PBEsol predicts that the In_Pt defect in vacancy-ordered double perovskite cesium hexabromoplatinate (No. 225) (site fraction 1/4) has a substitution energy of -1.01 eV.
PBE predicts that As substituting for Se in W2S3Se (P3m1) (1 in 4) (remark: doubtful: it includes the strain energy of another functional's geometry) has a substitution energy of 1.56 eV.
MACE-MPA-0 (machine-learned potential) gives the C_N defect in indium nitride (InN) (site fraction 1/18) a substitution energy of 1.77 eV.
SevenNet-l3i5 (machine-learned potential) predicts that the Cd_Li defect (site 1 of 2) in 9R lithium (site fraction 1/48) has a substitution energy of -0.75 eV.
r2SCAN gives the O_P defect in B₂NP (No. 115) (site fraction 1/8) a substitution energy of -2.70 eV.
PBEsol predicts that the Ge_Si defect in alpha-diplatinum silicide (site fraction 1/8) has a substitution energy of 1.09 eV.
PBE gives the Cl_S defect (site 2 of 4) in cadmium sulfide (CdS) (No. 186) (site fraction 1/24) a substitution energy of 0.33 eV.
r²SCAN+D3(BJ)-ATM gives Te substituting for As in Al3P2As (P3m1) (1 in 4) (remark: doubtful: it includes the strain energy of another functional's geometry) a substitution energy of 1.45 eV.
r2SCAN predicts that the Pb_Sn defect in HfO₄Sn (No. 31) (site fraction 1/4) (remark: doubtful: it includes the strain energy of another functional's geometry) has a substitution energy of 2.83 eV.
PBEsol predicts that the As_Ge defect (3-fold site) in CGe₂Si₂Sn (No. 156) (at a (0001) biaxial strain of -2% (ordered structure's axes), site fraction 1/8) has a substitution energy of 0.32 eV.
LAK gives the W_V defect in Si₄TiV (No. 11) (site fraction 1/4) (remark: doubtful: it includes the strain energy of another functional's geometry) a substitution energy of 1.25 eV.
PBE+D3(BJ) predicts that the N_C defect (site 4 of 4) in C₆Si₅Sn (No. 146) (site fraction 1/12) (remark: doubtful: it includes the strain energy of another functional's geometry) has a substitution energy of 0.66 eV.
SevenNet-0 (machine-learned potential) predicts that O substituting for F in KAuF4 (I4/mcm) (1 in 16) has a substitution energy of 2.62 eV.
PBE+D3(BJ) predicts that a vanadium substitutional on Mo (site 1 of 3) in MoSTe (No. 8) (site fraction 1/9) has a substitution energy of 0.09 eV.
PW91 predicts that the Si_Ge defect in GeSSe (No. 5) (site fraction 1/12) (remark: doubtful: it includes the strain energy of another functional's geometry) has a substitution energy of -0.85 eV.
MACE-MPA-0 (machine-learned potential) predicts that the Ga_Zn defect (site 1 of 3) in ordered Hg₀.₄Zn₀.₆S₀.₄Te₀.₆ (No. 8) (site fraction 1/9) has a substitution energy of 0.48 eV.
PBE predicts that the Se_C defect (site 1 of 2) in C₂NTa₆ (No. 149) (site fraction 1/6) (remark: doubtful: it includes the strain energy of another functional's geometry) has a substitution energy of 4.50 eV.
r2SCAN predicts that the Ga_Ge defect in ordered Si₀.₈₇₅Ge₀.₁₂₅ (No. 215) (site fraction 1/4) (remark: doubtful) has a substitution energy of 0.54 eV.
PBE predicts that the Sb_Ge defect in argutite (germanium dioxide) (-2% biaxial strain in the (001) plane, 1/8 doping) (remark: doubtful) has a substitution energy of 2.48 eV.
PBEsol predicts that the Ga_In defect in AsInMo₆ (No. 200) (site fraction 1/4) has a substitution energy of -1.52 eV.
PBE predicts that the B_C defect in CTaV (No. 156) (site fraction 1/9) has a substitution energy of 0.81 eV.
PBEsol gives K substituting for Ba in Ba2CaWO6 (I4/m) (1 in 6) (remark: doubtful) a substitution energy of 4.43 eV.
SevenNet-0 (machine-learned potential) predicts that the Sb_As defect (site 2 of 2) in ordered AlP₀.₂₅As₀.₇₅ (No. 38) (site fraction 1/12) has a substitution energy of 0.83 eV.
PBE predicts that the Pb_Sc defect in ordered Sc₀.₅In₀.₂₅Al₀.₂₅N (No. 12) (site fraction 1/8) has a substitution energy of 7.24 eV.